amorphous InGaZnO4 generated with a cooling rate of 3 K/ps, O atom (bonded to 1 In and 2 Zn; 3.59 Å from the defect) at an O vacancy holding two H (charge 0; as two H on metals; the missing O was bonded to 3 Ga; nearest metals Ga at 1.6 Å, Ga at 2.1 Å, Ga at 2.8 Å, Ga at 2.9 Å and Zn at 3.3 Å) | r²SCAN (remark: such values missed their lab check; a learned potential made the glass; includes a lasting rearrangement of the glass) | ¹⁷O quadrupole coupling constant (C_Q) 4.08 MHz | η (EFG) 0.39